Calculated properties

Compound, System, Theory, Remark, Force on GeH2SiF3 at 22.3 fs (positive back toward the surface) [eV/Å], Force on GeH2SiF3 at 47.8 fs (positive back toward the surface) [eV/Å], Force on GeH2SiF3 at 76.3 fs (positive back toward the surface) [eV/Å], Force on GeH2SiF3 at 110.8 fs (positive back toward the surface) [eV/Å], Force on GeH2SiF3 at 161.8 fs (positive back toward the surface) [eV/Å], Force on GeH2SiF3 at 404.8 fs (positive back toward the surface) [eV/Å]
Si0.5Ge0.5(100)-(2×1):H surface (initially one H per dimer atom) with HF added at a coverage of 4.9 nm⁻², "recoil ejection of GeH2SiF3 from the surface, kick along the outward normal to the group GeH2SiF3 as a whole, which has 1 Ge-Si bond to the surface and whose Ge lies 1.66 Å below the highest atom, 1.22 nm² cell at 0 K, one trajectory after a recoil of 4.507 eV", r²SCAN molecular dynamics, "may be off, as the trajectory didn't conserve energy well", 1.69, 1.81, 1.80, 1.60, 1.38, 0.11